First-principles data

Within PET-OMat-S (machine-learned potential), Ti₅W₃C₂N₂ in C2 is found to have a bulk modulus of 197 GPa.

Ce₂NiRh₅B₂ in I4/mmm was studied in MACE-MPA-0 (machine-learned potential) (remark: without LO-TO splitting), where its highest zone-center phonon equals 552 cm⁻¹.